First-principles data

Q: What does r2SCAN on r2SCAN+rVV10 geometries give for a C atom (bonded to H, 2 C and Co; one of 5 alike) of intact adsorbed CoCp(CO)2 on dried amorphous SiO2, with strained, exposed Si and 1.4 free OH per nm² (coverage 0.69 per nm²) (remark: one small patch, and a learned potential made the glass; the surface is metastable, as it has a lower form; at best metastable, as a reacted form is lower)?
A: The Bader atomic charge q(C) in the electronic ground state is -0.05 e, the C Bader charge (core-hole state, incl. hole charge) is -1.23 e, the screening electrons gained by the adsorbate with the core hole (Bader count, which overstates charge transfer) is 0.18 and the initial-state ΔBE(C 1s) range across like atoms (max − min) is 0.26 eV.